Calculated properties

orthorhombic ZnCdGeO4 in No. 51 | DFT-LDA | calculated band gap 0.8 eV
monoclinic ordered Sn0.5Ge0.5O2 in No. 13 | HSE06 hybrid DFT | calculated band gap 3.0 eV
ordered W0.5Mo0.5Si2, (100) thin film, about 8 Å thick ({001} on the underlying tetragonal axes) | SCAN | calculated band gap 0.0 eV
(0 1 0) orthorhombic AlGa2As2Sb surface in No. 44, 10.3 Å film | HSEsol | calculated band gap 1.1 eV